Computed values

Task: estimate the r²SCAN+rVV10 result for tetragonal Rb₃Sb₂OCl₁₀ in I4/mmm, No. 139.
Answer: interband ε2 at 3 eV 0.49 and interband ε2 at 5 eV 0.89

Task: estimate the hybrid DFT (HSE06) result for MnCrNbTe4 in Cm.
Answer: theoretical lowest direct bandgap 0.12 eV

Task: estimate the DFT (r2SCAN) result for tetragonal Sr₂Ag₄Sn₃Bi in P4̄m2, No. 115.
Answer: average atomic basin volume of strontium from Bader analysis 21.4 Å3, average atomic basin volume of silver from Bader analysis 25.1 Å3, average atomic basin volume of tin from Bader analysis 29.3 Å3 and average atomic basin volume of bismuth from Bader analysis 32.0 Å3

Task: estimate the r²SCAN+U result for monoclinic CrTiO₄ in C2/m, No. 12.
Answer: bulk modulus K 193 GPa

Q: What does r²SCAN+rVV10 give for rhombohedral RbErS₂ in R3̄m, No. 166?
A: The average electron effective mass is 0.52 m_e.

Q: What does DFT (r2SCAN) give for tetragonal Ca₂PtZn₃Ga₄ in P4̄m2, No. 115?
A: The density of electronic states at εF is 0.39 per eV per atom.

Task: estimate the r²SCAN shifted to the HSE06 gap result for orthorhombic Li₄Zn(NH₂)₆ in C222₁, No. 20.
Answer: refractive index along the a axis at 589 nm 1.62, RI at 589 nm (along b) 1.68 and n (E ∥ c, λ = 589 nm) 1.62

Q: What does DFT (r2SCAN) give for orthorhombic Mg₄In₂Bi in Cmcm, No. 63?
A: The average atomic basin volume of magnesium from Bader analysis is 10.5 Å3, the average atomic basin volume of indium from Bader analysis is 42.4 Å3 and the average atomic basin volume of bismuth from Bader analysis is 49.6 Å3.

Q: What does DFT (r2SCAN) give for BaCu3As2 in C2/m?
A: The density of electronic states at εF is 0.33 per eV per atom.

Task: estimate the DFT (r2SCAN) result for tetragonal ScMgRu₄Ga₂ in P4/mmm, No. 123.
Answer: absorption cross section per particle volume (C_abs/V) for a small sphere immersed in water, 400 to 700 nm 20 μm²/μm³ and absorption cross section per particle volume (C_abs/V) for a small sphere immersed in water, 700 to 1350 nm 5.8 μm²/μm³

Q: What does r²SCAN+U+rVV10 give for InTiSnCl6 in C2?
A: The me* (11° from [100]) is 4.0 m_e, the effective electron mass at 11° to the ab-plane normal is 15 m_e and the electron effective mass along [010] is 31 m_e.

Q: What does DFT (r2SCAN) give for TiMn2Fe in F-43m?
A: The Ti 3d electron count per atom (filled states) is 3.1, the centroid of the occupied Ti 3d PDOS (EF = 0) is -2.07 eV, the Mn 3d electron count per atom (filled states) is 5.6, the centroid of the occupied Mn 3d PDOS (EF = 0) is -3.15 eV, the Fe 3d electron count per atom (filled states) is 7.0 and the centroid of the occupied Fe 3d PDOS (EF = 0) is -1.68 eV.

Task: estimate the DFT (r2SCAN) result for ScPt3Zn2 in P4/mmm.
Answer: average atomic basin volume of scandium from Bader analysis 9.8 Å3, average atomic basin volume of platinum from Bader analysis 20.2 Å3 and average atomic basin volume of zinc from Bader analysis 10.2 Å3

Task: estimate the r²SCAN+rVV10 result for triclinic C₁₀H₂₂O₂Sn in P1̄, No. 2.
Answer: C 2p electron count per atom (filled states) 2.9, occupied C 2p band center relative to the valence band maximum -5.02 eV, O 2p electron count per atom (filled states) 4.7 and occupied O 2p band center relative to the valence band maximum -3.89 eV

Q: What does r²SCAN+rVV10 shifted to the HSE06 gap give for monoclinic HoBiI₆ in C2, No. 5?
A: The refractive index in the long-wavelength limit is 2.32, the ion-clamped dielectric constant is 5.39, the refractive index at a wavelength of 589 nm is 2.49, the optical birefringence (λ → ∞) is 0.052, the optical birefringence at 589 nm is 0.071 and the Abbe number (νd) is 10.

Q: What does DFT (r2SCAN) give for Zn2GaCr3Se8 in R-3m?
A: The average Zn Bader charge is 0.84 e, the average Ga Bader charge is 1.17 e, the average Cr Bader charge is 1.29 e and the average Se Bader charge is -0.84 e.